Simulation summary

With r2SCAN ΔSCF on r2SCAN+rVV10 geometries, we obtain for a Si atom (bonded to H and 3 Cl, and to N of the surface) of intact adsorbed SiHCl3 on adsorbate-free β-Si₃N₄(0001) (coverage 0.67 per nm²) (remark: not checked against measurements; the surface is metastable, as it has a lower form; at best metastable, as a reacted form is lower) an initial-state effect on the silicon 2p3/2 binding-energy shift with respect to Si bound to H and 3 Cl in gas-phase SiHCl₃ of 1.56 eV.